DFT results

formula & case & functional & remark & log10 of the forward rate constant in s⁻¹ at 200 °C & log10 of the forward rate constant in s⁻¹ at 300 °C & log10 of the forward rate constant in s⁻¹ at 400 °C \\
\hline
splitting of surface-bound NH into hydrogen and nitrogen adatoms on the (211) face of rhodium already carrying 9.4 NH per square nanometer & slab cell with a surface area of 1.07 nm² & harmonic transition-state theory on rev-vdW-DF2 & this method missed its lab check on clean surfaces' barriers & 6.1 & 7.3 & 8.2 \\